According to HSE06 ΔSCF on r²SCAN geometries, a vacancy of O next to a vacancy of O in cubic Sc2O3 (Ia-3) (charge 0, atom: Sc with 4 O at 2.12 Å, 2.1 Å from the defect) (remark: such values missed their lab check, which had only other elements) has a Sc 2p binding energy shift with respect to the corresponding site in the pristine bulk of -1.98 eV and a ΔE_B(Sc 2p) relative to the perfect-crystal Sc site average of -2.01 eV.